Simulation summary

N2 adsorbed at the Ni-terminated (100) face of δ-Ni2Si, with axes b < a < c by r2SCAN+rVV10//rev-vdW-DF2 (remark: the same calculation in rev-vdW-DF2 missed its lab check on binding energies) -> harmonic free energy of adsorption at 10 Pa and 200 °C 0.06 eV, harmonic free energy of adsorption at 10 Pa and 300 °C 0.28 eV, harmonic free energy of adsorption at 10 Pa and 400 °C 0.49 eV
(7 7 5) cubic silver surface [Fm-3m, cubic], stepped surface with (111) terraces, unreconstructed by RPBE on rescaled PBEsol geometries (remark: not checked against measurements) -> specific surface energy 0.6 J/m²; vs experimental value: Ag (Fm-3m): mean surface energy 1.14 J/m²
low-density non-crystalline InGaZnO4 (mass density 5.53 g/cm³), In atom (neighbours O at 2.04, 2.05, 2.05 and 2.16 Å; nearest metal Zn at 3.21 Å; 2.32 Å from the defect) at an O vacancy (charge +2; the missing O was bonded to 3 In and 1 Ga; nearest metals Ga at 2.1 Å, In at 2.3 Å, In at 2.6 Å, In at 2.6 Å and Ga at 3.3 Å) by r2SCAN meta-GGA (remark: not checked against measurements; a learned potential made the glass; includes a lasting rearrangement of the glass; without the cell's charged background, about 0.2 eV higher per unit of positive charge; with the core hole its sign may differ) -> In 1s binding energy shift in the initial-state approximation, relative to the In mean in the pristine film 0.65 eV, In 1s BE shift (initial state only, same atom, defective minus pristine) 0.79 eV
tetragonal dihafnium silicide [I4/mcm, tetragonal], Hf_Si–V_Si defect complex by GGA-PBEsol (remark: the same calculation in r2SCAN missed its lab check on diffusion in compounds; a lower path may exist) -> Em in the basal plane 5.73 eV, basal-plane diffusion activation energy Q, E_f + Em, stoichiometric composition at 300 °C 10.97 eV
isolated system of one neutral iron atom and one neutral niobium atom, lowest electronic state found, relative to the separated-atom limit by scalar-relativistic ωB97M-V (remark: not checked against measurements) -> interatomic potential energy U(r) at r = 1.2 Å 30.55 eV, interatomic potential energy U(r) at r = 1.3 Å 16.39 eV, interatomic potential energy U(r) at r = 1.4 Å 8.067 eV, interatomic potential energy U(r) at r = 1.5 Å 3.476 eV, interatomic potential energy U(r) at r = 1.6 Å 1.176 eV, interatomic potential energy U(r) at r = 1.8 Å -0.631 eV
α-alumina [R-3c, rhombohedral], oxygen-site nitrogen paired with aluminum-site silicon, charge 0, C1 symmetry, local vibrational mode: the only one, mainly a stretch of Si-N by HSE06 at r2SCAN's lattice (remark: its lab check passed, but had no case like this) -> harmonic vibrational wavenumber 967 cm^-1
In2O3 with an amorphous structure, In atom (bonded to 4 O and 1 H; to 5 O without the defect; 1.90 Å from the defect) at interstitial H (charge -1; as H on metal; nearest metals In at 1.9 Å, In at 1.9 Å, In at 2.6 Å, In at 2.6 Å and In at 3.8 Å) by LAK on r2SCAN geometries (remark: such values missed their lab check, which had only other elements; a learned potential made the glass; usually not the lowest form at this charge) -> ¹¹⁵In quadrupolar coupling constant C_Q 300 MHz
pristine NiO(100) surface, etch step *OH + *OH → *O + H2O(g) (H2O forming from OH and a neighbouring OH; once the site has reacted with 2 HCl), surface unit cell of 1.38 nm² by r2SCAN+rVV10 (remark: not checked against measurements; no Hubbard U; other bonds change too; the initial surface may have a lower form) -> reaction energy (to separated products), optimal site found 1.14 eV
clean Si(001)-(2×1) surface, band of the Si-H stretch of SiH bonded to three Si (one mode per cell) at the reacting site after the step PH3(g) → PH2* + H* (at the two atoms of one dimer (bare Si and bare Si)), 2.4 nm² supercell by rev-vdW-DF2 (remark: the product may have lower forms) -> bond length averaged over the stretching bonds 1.504 Å
monoclinic gallium oxide, gallium vacancy, charge 0, spin 1/2, on the Ga site with 4 O at a mean 1.84 Å, about C1 symmetry, nucleus: Ga with 4 O at 1.83 to 1.85 Å, 3.98 Å from the atom with the most spin by r2SCAN on HSE06 geometries (remark: this charge is never the stable one) -> ⁶⁹Ga nuclear quadrupole coupling eQV_zz/h 16.0 MHz, Voronoi atomic spin population ρ 0.001 electrons
amorphous indium gallium zinc oxide with an atomic ratio of In:Ga:Zn = 1:1:4, Zn atom (bonded to 4 O; 3.82 Å from the defect) at interstitial H (charge -1; as a hydroxyl; nearest metals Ga at 2.5 Å, Zn at 2.7 Å, In at 2.8 Å, Ga at 3.4 Å and Zn at 3.6 Å) by HSE06 on r2SCAN geometries (remark: such values missed their lab check; a learned potential made the glass; metals trap two of the electrons, and in HSE06 such forms are almost never as stable as charge +1; includes a lasting rearrangement of the glass; the sign means little, as η is near 1) -> ⁶⁷Zn quadrupole coupling C_Q (eQV_zz/h) 25.6 MHz
c-boron arsenide, arsenic-site antimony, charge-neutral by r2SCAN + T-matrix and Boltzmann transport (remark: this method missed its lab check) -> κ_lat(300 K) at a defect concentration of 1×10¹⁷ cm⁻³ 1440 W/m-K, κph (T = 300 K, n_def = 1 × 10¹⁸ cm⁻³) 1300 W/m-K, phonon thermal conductivity at 300 K and a defect density of 1 × 10¹⁹ cm⁻³ 737 W/m-K, κL at 300 K with 1 × 10²⁰ defects/cm³ 224 W/m-K, κph (T = 300 K, n_def = 1 × 10²¹ cm⁻³) 78.8 W/m-K
homogeneous gas reaction ReCl5 + H → ReCl4 + HCl (abstraction by H) by ωB97M-V//ωB97X-D3(BJ) (remark: this method missed its lab check on activation energies; strong spin-orbit coupling is left out) -> ΔH‡(298 K) from separated reactants on the quartet surface 33.5 kJ/mol
gaseous Ta(NMe2)5, name: pentakis(dimethylamido)tantalum (PDMAT) by binary-encounter-Bethe (BEB) theory on Hartree-Fock orbitals with an ωB97M-V threshold (remark: not checked against measurements; Hartree-Fock's electronic state may differ from DFT's) -> electron-impact total ionization cross section (TICS) at 50 eV 40.5 Å², electron-impact total ionization cross section (TICS) at 70 eV 43.3 Å², electron-impact total ionization cross section (TICS) at 100 eV 42.4 Å², electron-impact total ionization cross section (TICS) at 200 eV 33.9 Å², electron-impact total ionization cross section (TICS) at 500 eV 20.0 Å², electron-impact total ionization cross section (TICS) at 1000 eV 12.1 Å²
Pb-doped tetragonal (P42/nmc) HfO2 with Pb on 3.12% of cation sites and compensating vacancies on 1.56% of O sites, fully relaxed, single Hf31PbO63 SQS by r2SCAN+rVV10 (remark: not checked against measurements; the tetragonal cell is distorted, and is tetragonal only on average) -> ε∞ (mean) 4.80
interstitial H near the interface of amorphous SiO2 on amorphous InGaZnO4 (model 2), within amorphous SiO2, 0.9 Å off interface 2, attached to 1 O in charge state q = +1, to 1 Zn in charge state q = -1 by HISS (remark: one site in one model; one charge is only metastable; its depth differs with its charge; the same calculation in HSE06 missed its lab check) -> (+1/0) charge transition level above the VBM of amorphous InGaZnO4 5.88 eV, (+1/-1) charge transition level above the VBM of amorphous InGaZnO4 4.00 eV
missing O atom near the interface of amorphous Al2O3 with amorphous In3GaZn2O8, 5.1 Å into the amorphous Al2O3 from interface 2, total charge 0, reaction: the O vacancy + H2 → 2 H on its cations by r2SCAN meta-GGA (remark: one path at one site in one model; not checked against measurements) -> energy change from the isolated neutral site and gaseous H2 to the initial state 0.74 eV, saddle-point energy relative to the neutral site and H2 at infinite separation 1.65 eV, energy of the final state with respect to the neutral site plus free H2 0.05 eV
aluminum nitride, nitrogen on the aluminum site, total magnetic moment 0 μB for q = 0 and 1 μB for q = -1, metastable configuration at q = 0 by HSE06 hybrid DFT (remark: a lower electronic state was found; such energies were too low in their lab check) -> vertical luminescence energy for conduction-band electron capture, initial defect charge 0 2.08 eV, vertical optical ionization energy, electron to the conduction band, initial charge state -1 4.29 eV, Eem^vert (h⁺ capture, initial q = -1) 1.31 eV, vertical optical ionization energy, hole to the valence band, initial charge state 0 3.51 eV
C on the Si site at the coincidence interface between B20 CoSi(001) and O-terminated α-quartz SiO2(0001), Γ = 1/1.54 atoms/nm², 8:7 interface supercell, twisted by 0°, SiO2 lattice strained 2.9% and 1.8% by r2SCAN meta-GGA (remark: not checked against measurements; an idealized interface, with no sites tried inside the SiO2; the partner has distorted; the host has moments that may be an artifact; the interface was relaxed in a higher electronic state; the conductor would break within itself first; the fracture surfaces are metastable; the bare oxygen-rich face may have a lower form) -> free surface segregation energy, bulk CoSi substitutional site → CoSi fracture surface (negative when surface-bound) -3.37 eV
layer of (100)-oriented o-Hf0.5Zr0.5O2 with an amorphous SiO2 underlayer, Zr atom (bonded to 7 O at 2.09 to 2.64 Å and 1 H at 2.15 Å; bonded to the added H; 3.6 Å into the orthorhombic Hf0.5Zr0.5O2 from the interface) at interstitial H (charge -1; 4.1 Å into the orthorhombic Hf0.5Zr0.5O2 from the interface) in a stack by r2SCAN ΔSCF on HSE06 geometries (remark: atoms' shifts narrowly missed their lab check; one small model of the interface; the alloy is an ordered stand-in) -> core-level Zr 3d binding-energy shift (relative to the mean line inside the orthorhombic Hf0.5Zr0.5O2 without the defect) -0.25 eV
gas-phase dissociative ionization e⁻ + BH2(tBu) → BH(tBu) + H⁺ + 2 e⁻ by CCSD(T)//ωB97X-D3(BJ) (remark: not checked against measurements) -> thermochemical onset at 0 K 18.05 eV
hydroxylated ZrO2(-111) in the monoclinic phase, with 4.5 bridging OH/nm², reaction O-H* + Hf(NMe2)4 → O-Hf(NMe2)3* + HNMe2 (Hf(NMe2)4 = tetrakis(dimethylamido)hafnium) at a full inhibitor layer of butanethiol (bound by BuSH + OH* → C4H9S* + H2O; 3.0 per nm²), less one molecule per cell,, 1.33 nm² surface unit cell by optB88-vdW//r2SCAN+rVV10 (remark: not checked against measurements; the separated products may be too high) -> ΔE, separated reactants → separated products -0.92 eV
B27 titanium monosilicide by LAK (remark: not checked against measurements) -> Sharvin conductance per unit area through the (111) plane 0.239 ×10¹⁵ S/m², orientation-averaged ballistic conductance per unit area 0.236 ×10¹⁵ S/m²
gas-phase dissociative ionization e⁻ + SiMe2(CF3) → SiMe(CF3) + CH3⁺ + 2 e⁻ by ωB97M-V//ωB97X-D3(BJ) (remark: not checked against measurements) -> thermochemical onset at 0 K 12.33 eV
the gas-phase ion-pair formation e⁻ + AlH2(nBu) → AlH2⁻ + nBu⁺ (rearranged) + e⁻ by B2GP-PLYP-D3(BJ)//ωB97X-D3(BJ) (remark: not checked against measurements) -> thermochemical onset at 0 K 9.37 eV
Si3N4-on-silicon system with (001) substrate orientation, mean line of the regular Si atoms inside the amorphous Si3N4 in a stack by PBEsol on HSE06 geometries (remark: one small model of the interface; the frozen core made Si's shifts 12% too large in test molecules) -> standard deviation of per-atom Si 2p shifts in the initial-state approximation 0.36 eV
rocksalt MgO with 4 Mg replaced by Sr in a supercell of 16 formula units, SQS, no configurational averaging, zero stress, space group: P1, pseudocubic axes: a ≤ b ≤ c by PBEsol on r2SCAN+rVV10 geometries (remark: not checked against measurements) -> mean Born dynamical charge of oxygen in the a direction -2.14 e, average Born effective charge of O along the b axis -2.14 e, average Born effective charge of O along the c axis -2.18 e
In(C6H4NO2)(H2O)4²⁺ (aq), octahedral, singlet, ligand bound by 1 carboxyl O and 1 ring N; ligand, in any protonation state: picolinate by B3LYP-D4/C-PCM with no outer waters -> O-H bond distance (most positive H) 0.974 Å, ZPVE 504.5 kJ/mol, co-ordination number of the indium centre 6
bare Mo(110), surface Mo atom (bonded to 10 Mo, and to N of the adsorbate; 0.1 Å above the adsorbate-free surface's top heavy atom; one of 4 alike) beside reacted Mo(NtBu)2(NMe2)2 (split into C10H24MoN3 (on Mo) and C2H6N (on Mo)), coverage 0.65 per nm² by r2SCAN+rVV10 (remark: other products may be lower) -> shortest Mo-Mo bond distance 2.68 Å, length of the longest molybdenum–molybdenum bond 3.21 Å, length of the Mo-N bond to the adsorbed species 2.24 Å
monoclinic tungsten trioxide [P21/c, monoclinic], tungsten-site gadolinium by DD-RSH-CAM (remark: 4f levels left out) -> ε(-1/-3) − Ev 2.29 eV, Ec − ε(-1/-3) 1.60 eV
gas-phase ion-pair formation e⁻ + SiMeI3 → SiI3⁻ + CH3⁺ + e⁻ by CCSD(T)//ωB97X-D3(BJ) (remark: not checked against measurements) -> thermochemical onset at 0 K 10.17 eV
gas-phase reaction Lu(OiPr)3 → Lu(OH)(OiPr)2 + propene by ωB97M(2)//PBE0-D3(BJ) (remark: not checked against measurements) -> one-step enthalpic barrier at 298 K 275.6 kJ/mol